YbYV2O8 (I-4m2) was studied in HSE06, where its calculated E_g (direct) equals 4.49 eV.
MgLa₃O (Imm2) was studied in r2SCAN+rVV10, where its R(450 nm) equals 51 %, its R(550 nm) equals 60 %, its R(633 nm) equals 62 % and its R(650 nm) equals 61 %.
Within r2SCAN, Zr3Ni4 (R-3) is found to have a Zr 4d partial density of states at the Fermi level per eV per Zr atom of 0.62 and a Ni 3d partial density of states at the Fermi level per eV per Ni atom of 0.29.
Within r2SCAN+rVV10, Cs2AgPdCl5 (P4/mmm) is found to have an average Cs Bader charge of 0.87 e, an average Ag Bader charge of 0.67 e, an average Pd Bader charge of 0.60 e and an average Cl Bader charge of -0.60 e.
Pt₂YSrP₂ (P3̄m1) was studied in r2SCAN, where its Sr 4d partial density of states at the Fermi level per eV per Sr atom equals 0.081, its Y 4d partial density of states at the Fermi level per eV per Y atom equals 0.17, its Pt 5d partial density of states at the Fermi level per eV per Pt atom equals 0.15 and its P 3p partial density of states at the Fermi level per eV per P atom equals 0.18.
Within r2SCAN+rVV10, BiMg (C2/m) is found to have a wavelength at the reflectance minimum of 470 nm and a reflectance at the local minimum of the reflection spectrum of 45 %.
Y₂La₃Ge₃ (P6₃/mcm) was studied in r2SCAN, where its DOS(E_F) equals 0.60 per eV per atom.
MgRh2SnO6 (R3) was studied in r2SCAN shifted to the HSE06 gap, where its long-wavelength index of refraction equals 2.49, its high-frequency dielectric constant equals 6.22, its 589 nm refractive index equals 2.67, its long-wavelength birefringence equals 0.051, its birefringence value (Δn) at λ = 589 nm equals 0.074 and its Abbe value equals 9.7.
Within r2SCAN, Sn₃Ti₁₀Sb₃ (P6̄2m) is found to have a magnetic moment per atom of 0.15 Bohr magnetons per atom.
Co3Ir (Pmm2) was studied in r2SCAN, where its volume magnetization μ_0M equals 1.50 T and its spin polarization at the Fermi level equals -36 %.
Lu₂PbTe₄ (P2/m) was studied in r2SCAN shifted to the HSE06 gap + spin-orbit coupling, where its calculated onset energy in excess of the band gap E_g equals 0.37 eV, its direct absorption edge (α = 10 μm⁻¹) equals 2.13 eV, its direct absorption coefficient at 589 nm equals 9.3 per μm and its maximum theoretical PV efficiency for a 0.5-micrometer-thick absorber (direct absorption only) equals 23.0 %.
Zn₃Rh₂Ca₃ (Cmcm) was studied in r2SCAN, where its interband part of Im ε(ω) at a photon energy of 3 eV equals 8.4 and its interband part of Im ε(ω) at a photon energy of 5 eV equals 3.2.
Within r2SCAN, CrTaB (Pnma) is found to have a magnetic moment per atom of 0.00 Bohr magnetons per atom.
Within r2SCAN, InZnFe₆N₂ (R3̄m) is found to have a maximum ρλ over the transport axes of 23.5 ×10⁻¹⁶ Ω m² and a spin polarization of the current of -2 %.
Within r2SCAN, AlAg₃S₃ (P2₁/c) is found to have a ΔE_hull of 41 meV atom⁻¹, a cohesion energy of 3.54 eV/atom and a ρ of 5.19 g/cm3.
Within r2SCAN+rVV10, Cu₃AsTe₄ (I4̄2m) is found to have a volume per atom of 26.1 Å^3/atom.